Calculations on GaBP2 [P-4m2, #115] (+2.4% biaxial strain parallel to (110), zero out-of-plane strain) with GGA-PBEsol yield a computed bandgap energy of 0.17 eV. Calculations on SrCaNBr [R-3m, #166] with SCAN+rVV10 yield a computed bandgap energy of 2.43 eV. Calculations on Ba2Cu [I4/mmm, #139] with HISS yield a computed bandgap energy of 0.00 eV. With MN12-L, we obtain for Fr2CuAgO4 [Amm2] (+2% uniaxial strain along [100]) a computed bandgap energy of 1.57 eV. Calculations on HfAlSi [P3_212, #153] with HISS yield a computed bandgap energy of 0.00 eV. Calculations on Sr2STe [R-3m, #166] (at the lattice parameters of Ca2STe) with HLE16 yield a computed bandgap energy of 2.45 eV. With HSE06, we obtain for Sr2AgAuO4 [C2/m, #12] a computed bandgap energy of 1.88 eV. With GGA-PBEsol, we obtain for Sr4SnTe5 [I4/mmm] (+1.5% uniaxial strain along [001], other dimensions held) a computed bandgap energy of 0.81 eV. Calculations on InP [P4_2/mnm, #136] with HSE06 yield a computed bandgap energy of 1.61 eV. In the lab, InP (F-43m) shows a band gap of 1.42 eV. Calculations on CdGa2GeAs4 [I-42m, #121] (at the lattice parameters of CdGa2SnAs4) with GGA-PBEsol yield a computed bandgap energy of 0.00 eV. Calculations on ScCo3Al2 [P4/mmm, #123] with GGA-PBEsol yield a computed bandgap energy of 0.00 eV. Calculations on TaWS3Te [P3m1, #156] (+3% uniaxial deformation along [1-100]) with HSE06+D3(BJ) yield a computed bandgap energy of 0.00 eV. With HSE06, we obtain for CdTiTeO6 [P312, #149] (at the lattice parameters of MgTiTeO6) a computed bandgap energy of 3.74 eV. Calculations on Zn2GaPN4 [I-4] with optPBE-vdW yield a computed bandgap energy of 2.26 eV. With evGW@r2SCAN, we obtain for AgIn2AsS2 [I-4m2, #119] (P = 1 GPa) a computed bandgap energy of 0.73 eV. Calculations on NbCrCo [Imma, #74] (P = 3 GPa) with HSE06 yield a computed bandgap energy of 0.00 eV.